Computed values

We ran r2SCAN on interstitial H in amorphous In-Ga-Zn oxide (In:Ga:Zn = 1:2:1) (mean over O sites bonded to 2 Ga + 1 Zn) (remark: a learned potential made the glass; not checked against measurements) and found that its relative energy with respect to the average oxygen site, charge +1 is 0.07 eV. We ran ωB97M-V//r2SCAN+rVV10 with a CCSD(T) cluster correction on the reaction H2(g) + Cl* → H* + HCl(g) (exchange with a surface group; the two bonds swap partners) at a surface Ge atom next to Ge on chlorine-terminated Si(001)-2×1 surface (A = 2.36 nm² per surface cell) (remark: not checked against measurements) and found that its ΔE_ads before reaction (negative if bound) is -0.04 eV, its reaction energy after desorption of the gaseous product, relative to the separated reactants is 0.43 eV, its reaction energy excluding product desorption (separated reactants to adsorbed products) is 0.24 eV and its product desorption energy is 0.19 eV. We ran scalar-relativistic r2SCAN on a single gas-phase pair of neutral Mg and Ni atoms (most stable electronic state found) and found that its energy of the next electron configuration found above the lowest at 1 Å separation is 0.18 eV, its energy of the next electron configuration found above the lowest at 1.1 Å separation is 0.39 eV, its energy of the next electron configuration found above the lowest at 1.2 Å separation is 0.63 eV, its energy of the next electron configuration found above the lowest at 1.3 Å separation is 0.90 eV, its energy of the next electron configuration found above the lowest at 1.6 Å separation is 0.61 eV and its energy of the next electron configuration found above the lowest at 1.8 Å separation is 0.04 eV. When interstitial oxygen in amorphous indium gallium zinc oxide (In:Ga:Zn = 1:3:6) (charge -2, as an oxide ion, with O bonded to Zn at 2.00 Å, Zn at 2.09 Å, Zn at 2.10 Å, Zn at 2.12 Å, Zn at 2.24 Å) is calculated with r2SCAN (remark: a learned potential made the glass), the ω_max of the defect (harmonic, host fixed) is 470 1/cm and the Bader charge q_Bader of that O is -1.29 e. We ran scalar-relativistic Hartree-Fock on an isolated pair of neutral P and In atoms (lowest electronic state found, spin-unrestricted) (remark: unlike r2SCAN's) and found that its 2M_S at R = 0.45 Å is 2, its 2M_S at R = 0.5 Å is 2, its 2M_S at R = 0.6 Å is 2 and its 2M_S at R = 1.8 Å is 2. We ran rev-vdW-DF2//r2SCAN+rVV10 on CH2F2 on hydroxylated monoclinic ZrO2(-111) with 4.5 bridging OH per nm² (non-dissociative adsorption, θ = 0.75 nm⁻²) (remark: not checked against measurements) and found that its energy of adsorption, negative when adsorption is favorable is -0.50 eV. We ran harmonic transition-state theory on RPBE//rev-vdW-DF2 on ligand dissociation Rh(CH3C(O)CHC(CH2)O)(C2H4)2* → Rh(C2H4)2* + CH3C(O)CHC(CH2)O* on the (111) facet of Rh and found that its log10(kf/s⁻¹) at 200 °C is 10.2, its log10(kf/s⁻¹) at 300 °C is 10.8, its log10(kf/s⁻¹) at 400 °C is 11.2 and its log10 of the reverse rate constant in s⁻¹ at 300 °C, per site at unit coverages is 7.3. We ran transition-state theory on rev-vdW-DF2//r2SCAN+rVV10 on the reaction Ru(tmm)(CO)3 → Ru(tmm)(CO)2* + CO* (Ru(tmm)(CO)3 = tricarbonyl(trimethylenemethane)ruthenium) at a full inhibitor layer of pyrrole (bound by pyrrole → C4H4N* + ½ H2; 3.9 per nm²), less one molecule per cell, on bare TiN(100) (1.78 nm² cell, gas at 10 Pa) (remark: not checked against measurements; no saddle was found; the inhibitors move aside, over an unknown barrier; the product can fall back, so it assumes a further step that takes 1 s; the products lie above the transition state; with estimated vibrations) and found that its log10(r_net / s⁻¹) per site at 150 °C, competing reactions neglected is -17.8, its log10(r_net / s⁻¹) per site at 250 °C, competing reactions neglected is -17.0 and its log10(r_net / s⁻¹) per site at 350 °C, competing reactions neglected is -16.4. We ran harmonic transition-state theory on optB88-vdW//rev-vdW-DF2 on the reaction CH3CH(CH3)OH* → CH3CH(CH3)O* + H* on Mo(110) (remark: the same calculation in rev-vdW-DF2 missed its lab check on barriers) and found that its log10(kf/s⁻¹) at 200 °C is 11.5, its log10(kf/s⁻¹) at 300 °C is 11.8, its log10(kf/s⁻¹) at 400 °C is 12.0, its log10 of the reverse rate constant in s⁻¹ at 300 °C, per site at unit coverages is -2.9 and its reactive sticking coefficient at 300 °C (log10) is 0.0. When the fcc Cu(111) / Ca-terminated CrB-type CaSi(010) junction (bottom-up layer order, 6:2 surface-cell ratio, up to 1.9% applied strain, close-packed rows parallel) is calculated with PBEsol + Landauer transport (remark: the same calculation in r2SCAN missed its lab check on sharp joins of pure metals; an idealized interface; a lower structure may exist), the Sharvin-corrected specific resistance is 5.21 fΩ m², the mean electron reflectivity seen from the lower Cu is 88.8 %, the mean interface reflection probability for electrons from the upper CaSi is 41.2 % and the specific Landauer conductance (per unit area) is 0.1247 ×10¹⁵ S/m². We ran r2SCAN on Ni incorporated on the La sublattice in A-type La2O3 (most stable geometry for each charge state) (remark: not checked against measurements) and found that its ε(1−/2−) − Ev is 2.74 eV, its ∂(ε(-1/-2) − E_VBM)/∂P is 35 meV/GPa and its pressure derivative of the (-1/-2) level depth below the conduction-band minimum is -33 meV/GPa. We ran HSE06 on the H interstitial in AlN (N↑ − N↓ equivalent to 0 μB at q = +1 and 1 μB at q = 0, higher-lying local minimum at q = +1) (remark: one charge is never the lowest (negative U); one vibration describes it poorly; from an extrapolated curve; such values missed their lab check) and found that its Huang–Rhys factor S for relaxation in charge state 0 from the geometry of charge state +1 is 36. We ran scalar-relativistic Hartree-Fock on a single gas-phase pair of neutral O and Hg atoms (lowest electronic state found, relative to the separated-atom limit) (remark: not checked against measurements) and found that its E_int at R = 0.5 Å is 991.1 eV, its E_int at R = 0.6 Å is 545.9 eV, its E_int at R = 0.7 Å is 313.1 eV, its E_int at R = 0.8 Å is 187.1 eV, its E_int at R = 0.9 Å is 114.9 eV and its E_int at R = 1 Å is 71.36 eV. We ran ωB97M-V//PBE0-D3(BJ) on the gas-phase reaction cyclo[C(CH2CH3)CH2CH2CH2CH2CH] → cyclo[C(CH2CH3)CHCH2CH2CHCH] + H2 (remark: not checked against measurements) and found that its reaction enthalpy at 298 K is 118.3 kJ/mol. When an H2O impurity (one molecule, intact or as two OH) in amorphous InGaZnO4 from a 3 K/ps quench (at a site beside a void where it rests at charge 0 as two hydroxyls, with O bonded to Zn at 1.94 Å, Zn at 2.10 Å, In at 2.24 Å, and O bonded to Zn at 2.13 Å, In at 2.23 Å, In at 2.26 Å) is calculated with HSE06 (remark: a learned potential made the glass; not checked against measurements, and a related check on crystals missed; one site in one model), the total energy of the two-hydroxyl configuration minus that of the molecular configuration is -0.56 eV. We ran HSE06 ΔSCF on r2SCAN+rVV10 geometries on a surface Si atom (bonded to 4 O, and to O of the adsorbate; 1.5 Å below the adsorbate-free surface's top heavy atom) beside intact adsorbed SiMe3(OMe) on dried non-crystalline SiO2 with strained, surface-exposed Si and free OH at an areal density of 1.4 nm⁻² (areal coverage of 0.69 per square nanometer) (remark: its lab check passed, but had no case like this; one small patch, and a learned potential made the glass; the surface is metastable, as it has a lower form) and found that its Si 2p3/2 binding energy (referenced to the vacuum level of the adsorbate-free surface, calibrated to one measured line) is 109.51 eV and its Si 2p3/2 chemical shift referenced to the substrate's own Si 2p3/2 line is 0.66 eV.